Calculated properties

formula	space group	method	excess enthalpy over a mechanical mixture of P2/c ZrTiO$_4$ and P2/c HfTiO$_4$ [meV atom⁻¹]
HfZrTi$_2$O$_8$	P2	DFT-PBEsol	0.164